| crystal | symmetry | theory | remark | highest Γ-point phonon frequency [cm^-1] |
|---|---|---|---|---|
| Mg3Sc4Rh | P4/mmm, tetragonal | PET-OMat-S (machine-learned potential) | without LO-TO splitting | 299 |
| InGa4As5 | I-4m2, tetragonal | DFT-PBEsol | without LO-TO splitting | 268 |
| SrRhNiGa2 | I-4m2, tetragonal | DFT-PBEsol | without LO-TO splitting | 264 |
| Ta4NbC5 | I4/m | DFT-PBEsol | without LO-TO splitting | 640 |
| HfTa2MoC3 | R3m, rhombohedral | SevenNet-l3i5 (machine-learned potential) | without LO-TO splitting | 657 |
| Co2Pt6Ni | Fmmm, orthorhombic | MACE-MPA-0 (machine-learned potential) | without LO-TO splitting | 222 |
| Sc4S5Se | C2/m | SevenNet-0 (machine-learned potential) | without LO-TO splitting | 315 |
| Sc5Al3 | P4/mmm, tetragonal | DFT-PBEsol | without LO-TO splitting | 289 |
| La2ZnIn | P4/mmm | DFT-PBEsol | without LO-TO splitting | 118 |
| Cs2LiFeCl6 | Fm-3m, cubic | DFT-PBEsol | not the ground state; without LO-TO splitting | 275 |
| ZrTaSi | I4/mmm, tetragonal | PET-OMat-S (machine-learned potential) | without LO-TO splitting | 338 |
| ZrPdAg | P6_3/mmc, hexagonal | DFT-PBEsol | without LO-TO splitting | 193 |
| Co2Ge3O8 | C2/m, monoclinic | rigid-ion Morse (force field) | without LO-TO splitting | 894 |
| HgZn4S4Se | Imm2, orthorhombic | Stillinger-Weber (force field) | without LO-TO splitting | 456 |
| Ti6In2N | P-3m1, trigonal | PET-OMat-S (machine-learned potential) | without LO-TO splitting | 547 |
| Ba2NiB2O6 | C2/m, monoclinic | SevenNet-l3i5 (machine-learned potential) | without LO-TO splitting | 1152 |
| MnPtSe4 | C2/m, monoclinic | rVV10 | not the ground state; without LO-TO splitting | 246 |
| LaSc2Al2 | P4/mbm, tetragonal | DFT-PBEsol | without LO-TO splitting | 305 |
| Sr2AlGeP | P2_1/m, monoclinic | DFT-PBEsol | without LO-TO splitting | 463 |
| Ag5Cu | Amm2, orthorhombic | PET-OMAD-S (machine-learned potential) | without LO-TO splitting | 183 |
| Cd4ZnSSe4 | R3m | DFT-PBEsol | without LO-TO splitting | 280 |
| TiTa2Nb2 | C2/m, monoclinic | PET-OMat-S (machine-learned potential) | without LO-TO splitting | 174 |
| Pd2NiAu3Sn6 | C2/m, monoclinic | MACE-MPA-0 (machine-learned potential) | without LO-TO splitting | 196 |
| Mg5Pt6In | Immm, orthorhombic | DFT-PBEsol | without LO-TO splitting | 334 |
| Co3Ag | P-6m2, hexagonal | DFT (r2SCAN) | without LO-TO splitting | 292 |
| SrOs2O6 | P-31m, trigonal | SevenNet-l3i5 (machine-learned potential) | without LO-TO splitting | 630 |
| Ta3Al2 | P4/mbm | DFT-PBEsol | without LO-TO splitting | 490 |
| Ru2AuAl3 | P4/mmm | DFT-PBEsol | without LO-TO splitting | 414 |
| Fr2RbNbTe4 | I-42m, tetragonal | DFT-PBEsol | without LO-TO splitting | 253 |
| Ta2RuAl3 | P63/mmc | DFT-PBEsol | without LO-TO splitting | 544 |
| Ti2IrSi2 | P4/mbm | DFT-PBEsol | without LO-TO splitting | 484 |
| NbMnFeAl | F-43m | SevenNet-0 (machine-learned potential) | without LO-TO splitting | 328 |